{"formula": "anatase TiO2(001) hydroxylated to 4.7 terminal OH groups/nm²", "case": "N atom (in C11H24N3Zr; bonded to H, 2 C and Zr) of reacted ZrCp(NMe2)3 (turned into C11H24N3Zr (with H from the slab, on O)), coverage 0.78 per nm²", "xc": "r2SCAN+rVV10", "remark": "the real surface's full reconstruction is left out; other products may be lower", "bond length N-H [Å]": 1.02, "bond length N-C [Å]": 1.48, "bond length N-Zr [Å]": 2.50, "height above the adsorbate-free surface's top heavy atom [Å]": 1.7}
{"formula": "HfO2(-111) (monoclinic, hydroxylated, 2.3 terminal OH + 2.3 bridging OH + 2.3 H2O per nm²)", "case": "N atom (in C2H7N, which has no bond to the surface; bonded to H and 2 C; accepting an H bond from O, donating an H bond to O) of reacted Hf(NMe2)4 (split into C6H19HfN3 (with H from the slab, on Hf and O) and C2H7N (with H from the slab, with no bond to the surface)), coverage 0.76 per nm²", "xc": "r2SCAN+rVV10", "remark": "other products may be lower", "bond length N-H [Å]": 1.02, "bond length N-C [Å]": 1.46, "hydrogen-bond length from H to its acceptor (accepted from O) [Å]": 1.60, "hydrogen-bond length from H to its acceptor (donated to O) [Å]": 1.94, "height above the adsorbate-free surface's top heavy atom [Å]": 1.7}
{"formula": "W(110), with half a layer of O in threefold hollows (2×1)", "case": "N atom (in NH2; bonded to 2 H, and to 2 W of the surface) of the adsorbed product of the step NH3 → NH2* + H* (NH3 dissociates at a bond to H), coverage 0.88 per nm²", "xc": "r2SCAN+rVV10", "remark": "the product may have lower forms", "bond length N-H [Å]": 1.02, "shortest bond length N-W (to the surface) [Å]": 2.13, "longest bond length N-W (to the surface) [Å]": 2.15, "height above the adsorbate-free surface's top heavy atom [Å]": 0.6}